Computed values

crystal & space group & functional & result \\
\hline
O8 P2 Rb1 Tc1 & C2/m, monoclinic & HSE06 & computed minimum vertical gap between the valence and conduction bands 0.36 eV \\
C16H11Cl2NOS & P-1 & HSE06 & computed minimum vertical gap between the valence and conduction bands 3.70 eV; computed E$_g$ (with SOC) 3.68 eV \\